Simulation summary

r2SCAN run on La3Pt4Ge2 in C2/m, monoclinic, (001)-oriented surface, 16.5 Å film finished: electronic DOS in a window of about ±0.2 eV centered on the Fermi energy = 0.559 states/eV per atom
HSE06 run on TiV4Pt5 in P4/mmm, tetragonal, (110)-oriented surface, 7.6 Å film finished: electronic DOS in a window of about ±0.2 eV centered on the Fermi energy = 0.822 states/eV per atom
r2SCAN+SOC run on SrSn4 in Cmcm, orthorhombic, (110)-oriented surface, 9.1 Å film finished: electronic DOS in a window of about ±0.2 eV centered on the Fermi energy = 0.466 states/eV per atom
optB86b-vdW run on LaHfAs2 in R-3m, rhombohedral, (11-20)-oriented surface, 10.0 Å film finished: electronic DOS in a window of about ±0.2 eV centered on the Fermi energy = 0.386 states/eV per atom
HSE06 run on Zr5In3 in Fmmm, orthorhombic, (110)-oriented surface, 10.2 Å film finished: electronic DOS in a window of about ±0.2 eV centered on the Fermi energy = 0.899 states/eV per atom
HSE12s run on Ta3Mo in P4/nmm, tetragonal, (001)-oriented surface, 13.0 Å film finished: electronic DOS in a window of about ±0.2 eV centered on the Fermi energy = 0.661 states/eV per atom
r2SCAN+rVV10 run on Hf2VS6 in R-3, rhombohedral finished: electronic DOS in a window of about ±0.2 eV centered on the Fermi energy = 0.362 states/eV per atom, spin polarisation of the electronic states near the Fermi level = 91.63 %, highest spin magnetic moment among all atomic sites = 1.193 μ_B
r2SCAN run on TiFe2Al5 in I4/mmm, tetragonal, (100)-oriented surface, 3.9 Å film (remark: doubtful) finished: electronic DOS in a window of about ±0.2 eV centered on the Fermi energy = 0.448 states/eV per atom